Calculated properties

InAs (F-43m) with Tl replacing 1.56% of the In atoms (2.8×10²⁰ cm⁻³), neutral dopants in a periodic supercell, lattice constants fixed at the undoped r2SCAN+rVV10 values, without SOC
functional: TASK on r2SCAN geometries
remark: not checked against measurements
dopant scattering potential for electrons (rms matrix element times cell volume, between states 0.45 Å⁻¹ apart and 1.25 eV from the band edge): 100 eV Å³

Ru(0001), with a quarter layer of O in hcp hollows (2×2), band of the bend of CH bonded to two C and Ru (mixed with the C-C stretch of CH bonded to two C and Ru; the highest in wavenumber of 5 such; 3 modes per cell) at the reacting site after the step RuCp2 → C10H9Ru* + H* (RuCp2 dissociates at a C-H bond of a ring), 1.0 nm² cell
functional: rev-vdW-DF2
remark: not checked against measurements; the product may have lower forms
infrared intensity (per cell, field normal to the surface): 1.1 km/mol

LiF(100), ligand transfer F* + Zn(C2H5)2 → C2H5* + ZnF(C2H5), which hands C2H5 to a top Li atom (originally bonded to 5 F), 1.18 nm² cell
functional: ωB97M-V//r2SCAN+rVV10
remark: r2SCAN+rVV10 missed its lab check on barriers; a higher saddle may lie on the way; no saddle was found
overall barrier (largest rise from any state to a later one, desorption included): 2.99 eV

HfO2(001) (monoclinic, clean surface), surface O atom (bonded to 2 Hf, and to Al of the adsorbate; level with the adsorbate-free surface's top heavy atom) beside intact adsorbed AlEt3, θ = 0.95 nm⁻²
functional: HSE06 ΔSCF on r2SCAN+rVV10 geometries
remark: its lab check passed, but had no case like this; the surface is metastable, as it has a lower form; at best metastable, as a reacted form is lower
core-level O 1s binding energy (from the vacuum level of the adsorbate-free surface, calibrated to one measured line): 535.93 eV
core-level O 1s binding-energy shift (relative to the substrate's own line): -0.12 eV